Simulation summary

| Formula | Symmetry | System | Functional | Remark | Result |
|---|---|---|---|---|---|
| HfO6SnSr2 | I4/m | Sb on the Sn site (Sb_Sn), 1 out of 4 | DFT-PBEsol | doubtful: it includes the strain energy of another functional's geometry | substitutional energy 2.00 eV |
| Li6VPO8 | Pm | - | DFT-PBEsol | - | volume 10.1 A^3/atom |
| CuNiS2Se2(110) surface | P2/m | t_film = 5.8 Å | DFT-PBEsol | - | mean distance to the closest neighbouring atom 2.262 Å; film thickness t from the outermost nuclear positions 4.201 Å; minimum interatomic distance 2.130 Å |
| ordered Si0.5Sn0.5 | P3m1 | - | DFT-PBEsol | - | unit cell dimension a 4.241 Å; cell length c 10.36 Å |
| ordered PtGe0.5Si0.5 | - | (100)-oriented slab, ~7 Å thick ({110} of the parent tetragonal lattice) | PBEsol+SOC | - | mean density of states in a window of roughly ±0.2 eV centred on EF 0.274 states/eV per atom |
| Co3Fe2Ni3 | Fmmm | Al on the Ni site (Al_Ni) (next to 6 Co, 4 Fe and 2 Ni), with 16.7% aluminum | DFT-PBEsol | - | mean density of states in a window of roughly ±0.4 eV centred on EF 0.938 states/eV per atom; near-EF spin polarization -40.92 %; total magnetization of the cell 21.89 μ_B; largest atomic spin magnetic moment 2.594 μ_B |
| scheelite-type O4PbW(001) surface | - | t_film = 14.9 Å | DFT-PBE | - | surface energy 0.29 J/m2 |
| BiSbTe3 | P2/m | nanosheet, layer count 1 | r2SCAN+D3(BJ) | - | me* 0.11 m0 |
| InSb | - | - | PET-OMat-S (machine-learned potential) | - | highest Γ-point phonon frequency of the simulation cell 161.2 1/cm |
| AsINi2(11-20) surface | P-6m2 | t_film = 5.6 Å | DFT-PBE | - | mean density of states in a window of roughly ±0.2 eV centred on EF 0.689 states/eV per atom |
| BiSb3Te6 | Pm | sheet, 1 layer | MACE-MPA-0+D3(BJ) (machine-learned potential) | - | cleavage energy 0.50 J/m2 |
| Cr3Ga | Pm-3n | Hg substituting for Ga, 12.5% Hg | DFT-PBEsol | - | unit cell dimension a 4.571 Å; mean dopant-site bond length (CN = 12) 2.622 Å; relative change in volume per atom 1.673 % |
| S4SnSr2 | Ama2 | neutral Sr-site vacancy (V_Sr) (6-fold site), 28-atom simulation cell | HSE06@PBE | - | computed widest band gap in the vicinity of the Fermi level 2.128 eV; computed energy of the lowest unoccupied state relative to the highest occupied state 1.008 eV; total magnetization of the cell 1.999 μ_B; largest atomic spin magnetic moment 0.248 μ_B |
| ordered Ba0.5Sr0.5Si2(100) surface | I-4m2 | t_film = 9.0 Å | DFT-PBEsol | - | mean density of states in a window of roughly ±0.2 eV centred on EF 0.393 states/eV per atom |
| ordered YAl2.5In0.5 | I4/mmm | - | DFT-r2SCAN | - | E_f -0.43 eV per atom |
| ordered Sr0.6Ca0.4O | C2/m | - | DFT (LDA) | - | orientationally averaged effective hole mass (harmonic average) 0.808 m0 |
| zinc-blende InN(110) surface | - | t_film = 16.1 Å | MACE-MPA-0 (machine-learned potential) | - | surface energy 1.28 J/m2 |
| GeSbZr | P4/nmm | - | DFT-PBEsol | - | unit cell dimension a 3.787 Å; cell length c 8.608 Å; density ρ 7.683 g/cc; mean distance to the closest neighbouring atom 2.826 Å; minimum interatomic distance 2.678 Å |
| ordered PbS0.5Se0.5 | R-3m | neutral S interstitial (S_i), vs. pure elements, 28 atoms/cell | DFT-PBEsol | doubtful: it includes the strain energy of another functional's geometry | E_f 0.78 eV |
| zinc-blende MgSe | F-43m | P on the Se site (P_Se), 1 out of 16 | DFT-PBEsol | - | unit cell dimension a 5.932 Å; mean dopant-site bond length (CN = 4) 2.522 Å; relative change in volume per atom -0.195 % |
| S2V | P-3m1 | - | PBE+D3(BJ) | - | volume 15.9 A^3/atom |
| Al6GaN7 | R3m | Si on the Al site (Si_Al) (site 4 of 6), with 16.7% silicon | DFT-r2SCAN | - | unit cell dimension a 3.101 Å; cell length c 52.59 Å; mean dopant-site bond length (CN = 4) 1.835 Å; relative change in volume per atom -1.205 % |
| Al2AsIn2N3(010) surface | Cm | t_film = 3.5 Å | DFT (LDA) | - | CBM depth below vacuum 3.66 eV |
| HfS6SnZr | P3m1 | Se on the S site (Se_S) (site 2 of 6), 1 out of 24 | DFT (LDA) | - | computed widest band gap in the vicinity of the Fermi level 0.637 eV; computed energy of the lowest unoccupied state relative to the highest occupied state 0.637 eV |